intermetallic Mg₅RhCu (P4/mmm, tetragonal) by PBEsol -> K0 60 GPa
N2 S1 Sb1 Zr4 (P6̄m2, hexagonal) by PBEsol -> K0 172 GPa
chromium niobium carbide Cr₂Nb₂C₃ (C2/m, monoclinic) by MACE-MPA-0 (machine-learned potential) -> K0 255 GPa
MnCo2Pd9 (P4/mmm), on the lattice of MnCo2Ni9 by PET-OMat-S (machine-learned potential) -> K0 687 GPa
intermetallic Ti₃Nb₃Au₂ (R32, rhombohedral) by PET-OMat-S (machine-learned potential) -> K0 155 GPa
Cl6 Rb2 Se1 (Fm3̄m, cubic) by PBEsol -> K0 14 GPa
Mn8FeCoZn2 (I4/mmm) by PET-OMat-S (machine-learned potential) (remark: not the ground state) -> K0 108 GPa
Mg2Y3Sn (P-3m1) by PBEsol -> K0 54 GPa